DFT results

When Ba2ZrNbO6 (Fm-3m) is calculated with DFT-PBEsol, the D(E) averaged from about 0.2 eV below to about 0.2 eV above EF is 0.206 states/eV per atom, the Hill shear modulus is 95.38 GPa, the modulus of elasticity (Hill average) is 241.3 GPa, the elastic stiffness coefficient c11 is 334.9 GPa, the elastic stiffness coefficient c12 is 89.41 GPa and the elastic stiffness coefficient c44 is 80.49 GPa.

When In4GaPAs4 (I4mm) is calculated with DFT-r2SCAN, the D(E) averaged from about 0.2 eV below to about 0.2 eV above EF is 0.519 states/eV per atom.

We ran DFT-PBE on rock-salt SiC and found that its D(E) averaged from about 0.2 eV below to about 0.2 eV above EF is 0.148 states/eV per atom.

When a sheet of GeSb2S4 (on the lattice of GeSb2Se4) is calculated with rev-vdW-DF2 (remark: doubtful), the D(E) averaged from about 0.2 eV below to about 0.2 eV above EF is 0.141 states/eV per atom.

When Ru₂CTe (Pmn2₁) is calculated with LAK, the D(E) averaged from about 0.2 eV below to about 0.2 eV above EF is 0.471 states/eV per atom.

We ran DFT-PBE on CoFe (R3̄m) and found that its D(E) averaged from about 0.2 eV below to about 0.2 eV above EF is 1.220 states/eV per atom, its mean Fermi velocity ⟨vF⟩ is 2.771 10⁵ m/s, its spin polarisation of the electronic states near the Fermi level is -34.53 % and its largest on-site spin moment is 2.388 μB. Experimentally, CoFe (CuZn type, Pm-3m) has an ordered moment of 3 μB (for Fe, ordered state).

We ran rSCAN on Mn₆Ga₂CN (P4/mmm) (-0.75% strain applied along the [001] axis) and found that its D(E) averaged from about 0.2 eV below to about 0.2 eV above EF is 0.556 states/eV per atom, its spin polarisation of the electronic states near the Fermi level is -40.82 % and its largest on-site spin moment is 3.020 μB.

We ran DFT-r2SCAN on Ge₅As₃ (P4/mmm) (P4/mmm-ordered, unlike-pair fraction 42%) (remark: doubtful) and found that its D(E) averaged from about 0.2 eV below to about 0.2 eV above EF is 0.499 states/eV per atom.

We ran WC on KNaBiNbO₆ (Pmmm) (remark: doubtful) and found that its D(E) averaged from about 0.2 eV below to about 0.2 eV above EF is 0.103 states/eV per atom.

When RhCuAl₄ (P4/mmm) is calculated with DFT-PBE, the D(E) averaged from about 0.2 eV below to about 0.2 eV above EF is 0.466 states/eV per atom.

We ran DFT-PBEsol on Pt3Cu2Hg3 (P4mm) and found that its D(E) averaged from about 0.2 eV below to about 0.2 eV above EF is 0.357 states/eV per atom.

We ran rev-vdW-DF2 on TaPtSe2Te2 (P3m1) and found that its D(E) averaged from about 0.2 eV below to about 0.2 eV above EF is 0.489 states/eV per atom.

When MoZrN₂ (P4/mmm) is calculated with SCAN, the D(E) averaged from about 0.2 eV below to about 0.2 eV above EF is 0.634 states/eV per atom and the mean Fermi velocity ⟨vF⟩ is 5.037 10⁵ m/s.

We ran DFT (LDA) on AgNi (P4/mmm) and found that its D(E) averaged from about 0.2 eV below to about 0.2 eV above EF is 1.500 states/eV per atom, its mean Fermi velocity ⟨vF⟩ is 2.498 10⁵ m/s, its spin polarisation of the electronic states near the Fermi level is -45.65 % and its largest on-site spin moment is 0.236 μB.

We ran optB88-vdW on ordered Si₀.₅Ge₀.₅ (P6₃/mmc) (remark: doubtful) and found that its D(E) averaged from about 0.2 eV below to about 0.2 eV above EF is 0.363 states/eV per atom.

We ran DFT-PBEsol on Li₂CuN (P3m1) (+4.5% strain along [112̄0], no Poisson relaxation) and found that its D(E) averaged from about 0.2 eV below to about 0.2 eV above EF is 0.093 states/eV per atom, its strain energy is 6.844 meV per atom and its tension-positive uniaxial stress is 4.776 GPa.

We ran DFT-PBEsol on LuRhCo (Imma) (-3% (001) biaxial strain) and found that its D(E) averaged from about 0.2 eV below to about 0.2 eV above EF is 0.989 states/eV per atom, its spin polarisation of the electronic states near the Fermi level is -17.63 %, its largest on-site spin moment is 0.698 μB, its strain energy is 21.14 meV per atom and its direction-averaged in-plane stress σip (positive for tension) is -7.701 GPa.

When In₂AsN (P4̄m2) (-3% (001) biaxial strain) is calculated with DFT-PBEsol, the D(E) averaged from about 0.2 eV below to about 0.2 eV above EF is 0.236 states/eV per atom, the mean Fermi velocity ⟨vF⟩ is 3.320 10⁵ m/s, the strain energy is 11.65 meV per atom and the direction-averaged in-plane stress σip (positive for tension) is -2.886 GPa.

We ran DFT (LDA) on LuRu3B2 (P6/mmm) (+3% biaxial strain in the (0001) plane, other dimensions held) and found that its D(E) averaged from about 0.2 eV below to about 0.2 eV above EF is 0.682 states/eV per atom.

We ran DFT-r2SCAN on a sheet of NbMoSe4 and found that its D(E) averaged from about 0.2 eV below to about 0.2 eV above EF is 0.565 states/eV per atom.

When SrZrPt₂Bi₂ (R3m) is calculated with DFT (LDA), the D(E) averaged from about 0.2 eV below to about 0.2 eV above EF is 0.146 states/eV per atom.

When WReO6 (P4/mmm) (at 7.5 GPa) is calculated with DFT-PBE, the D(E) averaged from about 0.2 eV below to about 0.2 eV above EF is 0.162 states/eV per atom.

When CoPt₂Si₆ (I4/mmm) is calculated with revPBE, the D(E) averaged from about 0.2 eV below to about 0.2 eV above EF is 0.178 states/eV per atom.

When TiNbSe4 (R-3m) is calculated with DFT-PBEsol, the D(E) averaged from about 0.2 eV below to about 0.2 eV above EF is 0.766 states/eV per atom.

When Ta (Im3̄m) (+1.5% (001) biaxial strain) is calculated with WC, the D(E) averaged from about 0.2 eV below to about 0.2 eV above EF is 1.348 states/eV per atom, the mean Fermi velocity ⟨vF⟩ is 5.924 10⁵ m/s, the strain energy is 5.621 meV per atom and the direction-averaged in-plane stress σip (positive for tension) is 3.354 GPa.

We ran DFT-PBEsol on PtCo₅Si₃ (Amm2) (in the PtPd₅Si₃ lattice) and found that its D(E) averaged from about 0.2 eV below to about 0.2 eV above EF is 1.261 states/eV per atom, its spin polarisation of the electronic states near the Fermi level is -80.30 % and its largest on-site spin moment is 1.329 μB.

We ran r2SCAN+rVV10 on FeS (P4/nmm) (-0.8% biaxial strain in the (001) plane) and found that its D(E) averaged from about 0.2 eV below to about 0.2 eV above EF is 0.506 states/eV per atom and its mean Fermi velocity ⟨vF⟩ is 3.285 10⁵ m/s.

We ran DFT (LDA) on GeBi₂S₂Te₂ (R3m) (at a pressure of 0.5 GPa) and found that its D(E) averaged from about 0.2 eV below to about 0.2 eV above EF is 0.141 states/eV per atom.

When NbCo₂ (Fd3̄m) (+1% (111) biaxial strain) is calculated with DFT-PBEsol, the D(E) averaged from about 0.2 eV below to about 0.2 eV above EF is 1.586 states/eV per atom, the strain energy is 3.573 meV per atom and the direction-averaged in-plane stress σip (positive for tension) is 4.848 GPa.

We ran DFT-PBE on Ti₄C₃N (Pm3̄m) and found that its D(E) averaged from about 0.2 eV below to about 0.2 eV above EF is 0.225 states/eV per atom, its Hill shear modulus is 194.6 GPa, its modulus of elasticity (Hill average) is 466.6 GPa, its elastic stiffness coefficient c11 is 531.5 GPa, its elastic stiffness coefficient c12 is 121.9 GPa and its elastic stiffness coefficient c44 is 188.1 GPa.

We ran DFT (LDA) on W3Mn3Pt2 (P-6m2) and found that its D(E) averaged from about 0.2 eV below to about 0.2 eV above EF is 0.942 states/eV per atom.

When CGe₂Si₇ (R3m) is calculated with LAK (remark: doubtful), the D(E) averaged from about 0.2 eV below to about 0.2 eV above EF is 0.032 states/eV per atom.